DFT-PBEsol predicts that La4In5Te13 (space group Pbam) has a Debye temperature from elastic constants of 177.2 K. DFT (r2SCAN) gives CdSiF6 (space group R-3) a bulk modulus K of 31 GPa. PET-OMat-S (machine-learned potential) gives LiAg2TaSe4 (space group P-42m) a bulk modulus K of 17 GPa. DFT-PBEsol gives SrPtBr6 (space group R-3) (remark: doubtful) a directionally averaged hole effective mass (harmonic mean) of 1.759 mₑ. DFT (r2SCAN) predicts that NbRuMo6 (space group P4/mmm) has an electronic DOS in a window of about ±0.2 eV centered on the Fermi energy of 0.832 states/eV per atom. DFT-PBEsol gives K2CdSnCl6 (space group R3) (keeping the K2CdSnBr6 lattice) an elastic constant C44 of -15.70 GPa. r2SCAN+rVV10 predicts that Pb2Sc2O5 (space group P4/mmm) has an average electron effective mass of 0.27 mₑ. r2SCAN-L predicts that NbSn2Se3S3 (space group R3) has a calculated energy gap of 0.0 eV. hybrid DFT (HSE06) predicts that AlTaO4 (space group P1) (on the lattice of GaTaO4) has a calculated energy gap of 4.5 eV. MACE-MPA-0 (machine-learned potential) predicts that Au6Ni5 (space group Immm) has a lowest zone-center optical phonon frequency (negative if imaginary) of 41.87 cm⁻¹. DFT (r2SCAN) gives SrAu2GeO4 (space group I222) (-3% uniaxial deformation along [010]) a volume per atom of 16 Å3/atom. DFT-PBEsol gives Sr2LuRuO6 (space group P4/mmm) (remark: not the ground state) a calculated energy gap of 0.0 eV. DFT (r2SCAN) predicts that Cd3MgS2Se2 (space group R-3m) has an average electron effective mass of 0.24 mₑ. DFT (LDA) predicts that Ge2Si3C7 (space group Amm2) has a calculated energy gap of 0.0 eV. hybrid DFT (HSE06) predicts that Pd3S (space group Cmcm) (+3% uniaxial deformation along [100]) has an electronic DOS in a window of about ±0.2 eV centered on the Fermi energy of 0.206 states/eV per atom, a strain energy Es of 3.772 meV/atom and a longitudinal stress in uniaxial tension (+) or compression (−) of 2.566 GPa. WC predicts that Fe6GaGe (space group P-6m2) has an electronic DOS in a window of about ±0.2 eV centered on the Fermi energy of 0.616 states/eV per atom, a DOS spin polarization near EF of -23.42 % and a highest spin moment of any atom of 2.190 μB. PET-OMat-S (machine-learned potential) predicts that YTiAu6 (space group P1) (P1-type order, 67% pairs of dissimilar atoms) has a vt (polycrystal) of 1.540 km/s and a Debye temperature from elastic constants of 194.7 K. MS0 predicts that TiNbF6 (space group Fm-3m) (remark: doubtful) has a magnetization M of 0.4 μB/atom. N12 predicts that Ta2InSe2S2 (space group Cc) (Cc-type order, 71% pairs of dissimilar atoms) (remark: doubtful: it includes the strain energy of another functional's geometry) has a formation energy per atom of -0.8 eV/atom. DFT-PBEsol gives Nb3Ru5Co4 (space group Pmmm) an electronic DOS in a window of about ±0.4 eV centered on the Fermi energy of 1.062 states/eV per atom, a Voigt–Reuss–Hill shear modulus of 135.7 GPa, a VRH Young's modulus of 350.3 GPa, a Poisson's ratio (Voigt–Reuss–Hill average) of 0.291, a vL (polycrystal) of 6.539 km/s and a vt (polycrystal) of 3.552 km/s. DFT (LDA) gives CaCrRh2 (space group P4/mmm) a volume per atom of 15 Å3/atom. MACE-MPA-0 (machine-learned potential) gives FeNiSe2 (space group Pnnm) a volume per atom of 16 Å3/atom. DFT (r2SCAN) predicts that YWO4 (space group Cmmm) (-1.5% biaxial strain in the (010) plane) has a largest W–ligand distance in the first coordination shell of 2.043 Å and a (010) out-of-plane strain of 0.816 %. MN12-SX predicts that RbGaP (space group C2/m) has a calculated minimum vertical band gap of 1.238 eV.